Simulation summary

Compound, Case, Method, Average Al–O bond length over 3 bonds to the defect Al [angstrom]
alpha-quartz SiO2, "defect pair of silicon-site aluminum and silicon-site zirconium, charge 0, C1 symmetry", PBEsol at r2SCAN's lattice, 1.735